Relaxed structures from a DFT study of one Ga atom on free-standing graphene with a six-atom hole (one ring) whose 6 rim atoms each carry one F

They can include metastable forms and reference structures, such as a clean host or a free molecule. Learned potentials proposed many of the starting structures, and made any amorphous part.

A slab (C66F6Ga, net moment 1 μB), relaxed in r2SCAN+rVV10:
73
Lattice="14.7285 0 0 -7.3642 12.7552 0 0 0 14" pbc="T T F"
F 1.48 0.866 5.448
F 7.345 11.04 5.48
F 13.202 0.871 5.555
C 2.539 1.47 5.989
C -0.004 7.094 6.042
C -1.231 7.798 6.049
C 1.223 7.797 6.03
C -1.228 9.212 6.046
C 7.357 9.822 6.023
C 1.226 4.976 6.111
C -0.003 5.678 6.103
C 2.459 5.673 6.125
C -2.461 7.09 6.12
C 2.454 7.086 6.078
C 3.68 7.789 6.142
C -3.679 9.212 6.123
C 1.218 9.21 6.052
C 3.667 9.205 6.139
C -2.455 9.92 6.086
C -0.005 9.921 6.054
C 2.444 9.917 6.126
C -2.453 11.334 6.116
C -0.007 11.34 6.124
C 3.69 0.718 6.209
C 2.471 2.843 6.206
C 1.23 3.563 6.248
C -1.228 4.978 6.202
C -2.46 5.676 6.212
C -3.686 7.793 6.163
C 6.136 9.193 6.244
C 8.586 9.201 6.234
C -4.901 9.918 6.249
C 2.438 11.328 6.224
C -3.674 12.04 6.237
C -1.227 12.05 6.157
C 1.218 12.046 6.223
C 6.138 0.707 6.299
C 4.914 1.424 6.317
C 4.915 2.837 6.342
C 3.693 3.548 6.305
C 3.683 4.966 6.266
C 4.908 5.669 6.325
C 4.904 7.081 6.284
C 9.821 7.086 6.309
C 6.136 7.782 6.334
C 8.588 7.788 6.338
C 4.892 9.908 6.286
C 8.581 0.701 6.361
C 11.022 0.699 6.439
C 7.36 1.414 6.371
C 9.81 1.411 6.443
C 12.26 1.423 6.411
C 7.364 2.834 6.419
C 12.269 2.858 6.423
C 6.144 3.545 6.391
C 8.594 3.541 6.441
C -1.228 3.57 6.393
C 11.047 3.552 6.435
C 6.138 4.959 6.391
C 8.591 4.96 6.424
C 11.047 4.972 6.355
C 7.366 5.662 6.401
C 9.819 5.674 6.375
C 7.364 7.08 6.364
C 3.656 12.032 6.42
C 9.815 2.836 6.452
C 0.024 2.966 6.549
C -4.819 11.288 6.485
C 4.804 11.252 6.585
F -5.849 11.889 7.092
F 0.081 1.753 7.172
F 5.881 11.813 7.207
Ga 12.891 1.093 8.552

A slab (C66F6Ga), relaxed in r2SCAN+rVV10:
73
Lattice="14.7285 0 0 -7.3642 12.7552 0 0 0 14" pbc="T T F"
F 1.511 0.875 5.418
F 13.216 0.878 5.423
F 7.366 11.006 5.418
C 2.551 1.475 6.02
C 12.175 1.475 6.023
C 7.364 9.807 6.024
C -0.001 5.675 6.143
C -0.001 7.091 6.105
C -1.228 7.795 6.11
C 1.225 7.795 6.097
C -1.224 9.209 6.105
C 1.223 9.209 6.093
C -2.452 9.918 6.143
C -0.001 9.92 6.097
C 2.449 9.918 6.124
C -1.229 4.972 6.181
C 1.229 4.972 6.171
C -2.462 5.672 6.231
C 2.459 5.672 6.212
C -2.457 7.085 6.177
C 2.456 7.085 6.155
C -3.684 7.79 6.232
C 3.681 7.788 6.206
C -3.673 9.204 6.182
C 3.672 9.204 6.158
C -2.445 11.333 6.171
C -0.001 11.34 6.154
C 2.443 11.333 6.156
C -1.225 12.05 6.211
C 1.22 12.05 6.204
C 3.695 0.72 6.261
C 11.031 0.719 6.254
C 2.471 2.843 6.259
C 12.257 2.842 6.268
C -1.233 3.557 6.281
C 1.232 3.559 6.276
C 6.137 9.192 6.258
C 8.588 9.195 6.273
C -4.902 9.91 6.285
C 4.897 9.908 6.264
C -3.67 12.045 6.276
C 3.667 12.044 6.26
C 6.141 0.707 6.365
C 8.586 0.707 6.362
C 4.917 1.424 6.398
C 7.362 1.416 6.427
C 9.807 1.423 6.397
C 4.914 2.838 6.442
C 9.812 2.837 6.449
C 3.691 3.55 6.399
C 11.034 3.549 6.41
C 3.682 4.966 6.368
C 11.045 4.965 6.385
C 4.906 5.67 6.431
C 9.819 5.671 6.448
C 4.904 7.083 6.367
C 9.822 7.083 6.387
C 6.134 7.783 6.401
C 8.589 7.784 6.414
C 7.363 2.835 6.497
C 0 2.958 6.471
C 6.139 3.546 6.496
C 8.585 3.546 6.501
C 6.136 4.96 6.5
C 8.59 4.96 6.508
C 7.362 5.664 6.503
C 7.363 7.079 6.452
C -4.803 11.277 6.473
C 4.801 11.275 6.455
F 0.002 1.701 7.071
F -5.892 11.907 7.066
F 5.887 11.901 7.061
Ga 14.721 0.002 8.582

A slab (C66F6Ga), relaxed in r2SCAN+rVV10:
73
Lattice="14.7285 0 0 -7.3642 12.7552 0 0 0 14" pbc="T T F"
F 13.947 0.246 5.384
F 1.562 0.802 6.021
F 7.329 11.002 6.299
C 2.558 1.482 6.587
C 2.437 2.864 6.735
C 1.17 3.569 6.719
C -0.06 2.902 6.757
C 1.2 4.988 6.803
C -0.022 5.709 6.827
C -0.014 7.123 6.835
C -1.241 7.829 6.846
C -1.232 9.24 6.843
C -2.457 9.944 6.848
C 3.697 0.739 6.883
C -1.252 3.616 6.905
C 3.657 3.563 6.942
C -1.257 5.019 6.885
C -2.483 5.717 6.949
C 2.429 5.692 6.89
C -2.475 7.123 6.899
C 2.435 7.108 6.908
C -3.701 7.821 6.941
C 1.212 7.827 6.86
C -3.684 9.233 6.885
C 1.215 9.241 6.895
C 7.342 9.821 6.874
C -0.007 9.951 6.868
C -2.447 11.357 6.852
C 0.001 11.37 6.915
C -3.668 12.061 6.933
C -1.225 12.078 6.905
C 6.136 0.735 7.021
Ga 14.124 1.038 6.999
C 4.91 1.449 7.006
C 4.89 2.861 7.024
C 3.654 4.981 6.984
C 3.658 7.808 6.996
C 3.653 9.226 7.016
C -4.906 9.932 7.001
C 2.439 9.95 6.987
C 1.222 12.08 7.019
C 8.584 0.74 7.11
C 7.354 1.445 7.097
C 7.343 2.862 7.142
C 12.222 2.888 7.085
C 6.114 3.569 7.111
C 11.007 3.596 7.11
C 6.112 4.98 7.142
C 11.018 5.007 7.051
C 4.879 5.685 7.096
C 9.793 5.704 7.11
C 4.879 7.096 7.113
C 9.803 7.113 7.083
C 8.573 7.805 7.148
C 6.114 9.205 7.116
C 8.579 9.212 7.053
C 2.448 11.368 7.066
C 9.806 1.454 7.194
C 12.243 1.5 7.237
C 9.794 2.872 7.17
C 8.565 3.573 7.165
C 8.567 4.986 7.162
C 7.338 5.685 7.171
C 7.344 7.098 7.176
C 6.112 7.797 7.178
C 4.872 9.923 7.157
C -4.812 11.305 7.192
C 11.053 0.77 7.279
C 3.662 12.075 7.278
C 4.796 11.28 7.448
F -5.821 11.908 7.782
F 5.876 11.811 8.023
F 0.176 0.83 8.616

A slab (C66F6Ga, net moment 1 μB), relaxed in r2SCAN+rVV10:
73
Lattice="14.7285 0 0 -7.3642 12.7552 0 0 0 14" pbc="T T F"
F 13.233 0.827 5.384
F 7.338 11.063 5.384
F 1.386 0.818 5.523
C -0.039 7.093 5.827
C -1.265 7.798 5.836
C 1.187 7.798 5.828
C 1.183 9.211 5.843
C 2.497 1.467 5.919
C 12.161 1.463 5.888
C -1.265 4.971 5.906
C 1.188 4.969 5.909
C -2.499 5.673 5.932
C -0.038 5.676 5.869
C 2.422 5.673 5.925
C -2.497 7.086 5.889
C 2.419 7.086 5.876
C 3.644 7.789 5.94
C -1.262 9.212 5.855
C 3.634 9.209 5.933
C 7.329 9.829 5.894
C -2.49 9.92 5.924
C -0.04 9.921 5.85
C 2.411 9.919 5.898
C -0.041 11.343 5.91
C 2.409 11.333 5.947
C 12.228 2.848 6.045
C 2.427 2.85 6.046
C -3.721 7.789 5.963
C -3.711 9.208 5.964
C -2.492 11.333 5.974
C -1.265 12.051 5.975
C 1.183 12.051 5.964
C 3.65 0.717 6.101
C 6.102 0.708 6.098
C 8.548 0.707 6.096
C 11.001 0.716 6.081
C 4.876 1.425 6.141
C 7.325 1.416 6.132
C 9.775 1.424 6.141
C 4.874 2.838 6.139
C 9.778 2.838 6.149
C 11.001 3.548 6.119
C -1.252 3.563 6.058
C 1.175 3.56 6.066
C 3.652 3.55 6.104
C 3.645 4.969 6.055
C 11.008 4.967 6.071
C 4.87 5.672 6.108
C 9.783 5.67 6.125
C 4.867 7.084 6.078
C 9.786 7.083 6.098
C 6.1 7.786 6.141
C 6.1 9.2 6.076
C 8.554 9.198 6.098
C -4.928 9.908 6.129
C 4.853 9.91 6.091
C -3.713 12.036 6.147
C 3.629 12.036 6.103
C 7.326 2.838 6.17
C 6.103 3.546 6.161
C 8.548 3.546 6.168
C 6.101 4.959 6.161
C 8.551 4.959 6.17
C 7.326 5.663 6.17
C 7.326 7.081 6.162
C 8.552 7.785 6.156
C -0.041 2.913 6.306
C -4.844 11.268 6.414
C 4.764 11.271 6.359
F 5.784 11.841 7.013
F -5.866 11.817 7.079
Ga -0.046 1.488 7.738
F 1.499 1.478 8.616

A slab (C66F6Ga, net moment 1 μB), relaxed in r2SCAN+rVV10:
73
Lattice="14.7285 0 0 -7.3642 12.7552 0 0 0 14" pbc="T T F"
F 5.334 12.189 5.373
Ga 13.465 0.775 6.251
F 7.426 10.983 6.93
F 1.583 0.91 6.992
C 7.39 9.826 7.601
C 2.585 1.509 7.65
C 12.224 1.491 7.675
C 0.016 5.706 7.837
C 0.017 7.124 7.817
C -1.208 7.828 7.813
C 1.242 7.829 7.82
C -3.656 9.241 7.844
C -1.205 9.241 7.815
C 1.239 9.242 7.826
C -2.433 9.951 7.831
C 0.017 9.951 7.823
C 3.718 0.751 7.919
C 11.055 0.761 7.917
C 2.488 2.874 7.906
C 12.266 2.864 7.921
C -1.218 3.588 7.934
C 1.242 3.586 7.917
C -1.211 5.001 7.862
C 1.242 5.001 7.855
C -2.444 5.705 7.913
C 2.476 5.705 7.911
C -2.44 7.117 7.862
C 2.473 7.118 7.871
C -3.664 7.821 7.9
C 3.698 7.824 7.911
C 3.69 9.243 7.86
C 6.159 9.232 7.87
C 8.61 9.22 7.886
C -4.881 9.945 7.911
C 2.467 9.952 7.851
C 4.916 9.952 7.904
C -2.431 11.364 7.857
C 0.015 11.373 7.878
C 2.462 11.367 7.881
C -3.655 12.072 7.931
C -1.206 12.082 7.916
C 1.236 12.082 7.929
C 3.68 12.078 7.94
C 4.922 7.12 8.047
C 9.843 7.116 8.045
C 6.157 7.824 8.049
C 6.159 0.738 8.063
C 8.603 0.738 8.064
C 7.38 1.446 8.125
C 4.935 1.456 8.079
C 9.829 1.455 8.076
C 4.93 2.87 8.122
C 9.831 2.87 8.122
C 0.013 2.955 8.1
C 3.707 3.579 8.072
C 11.054 3.58 8.079
C 3.698 5 8.055
C 11.063 5 8.057
C 4.923 5.706 8.115
C 9.839 5.704 8.115
C 7.381 7.115 8.101
C 8.608 7.817 8.054
C -4.814 11.321 8.115
C 4.842 11.326 8.077
C 7.38 2.869 8.183
C 6.158 3.58 8.179
C 8.603 3.579 8.179
C 6.154 4.994 8.177
C 8.607 4.994 8.178
C 7.38 5.698 8.171
F 5.957 11.967 8.475
F 0.024 1.709 8.607
F -5.887 11.931 8.627
